Computed values

At the r2SCAN+rVV10 with HSE06 band edges level, a Si vacancy defect in ordered CdGe0.5Si0.5As2 [I-4, No. 82] (remark: further charges may be stable) shows an emission FWHM at 300 K for hole capture in charge state -2 of 0.31 eV.
At the r2SCAN with HSE06 band edges level, an O vacancy defect in Zn4V2O9 [P21, No. 4] (site 2a at 0.01 0.18 0.08) (remark: further charges may be stable) shows an emission FWHM at 300 K for hole capture in charge state +1 of 0.63 eV.